{"formula": "BaSiF6 (barium hexafluorosilicate)", "sg": "P2/m", "xc": "GGA-PBE", "E_f [eV atom⁻¹]": -2.67, "measured": "BaSiF6 (R-3m): formation enthalpy = -2894 kJ/mol (298 K)"}
{"formula": "ordered InTe0.5S0.5", "sg": "Ima2", "xc": "PET-OMat-S (machine-learned potential)", "E_f [eV atom⁻¹]": -0.36}
{"formula": "Sc6FeTe2", "sg": "P-62m", "xc": "GGA-PBEsol", "E_f [eV atom⁻¹]": -0.67}
{"formula": "CdPbO2", "sg": "P4mm", "xc": "DFT-LDA", "remark": "doubtful: it includes the strain energy of another functional's geometry", "E_f [eV atom⁻¹]": -1.07}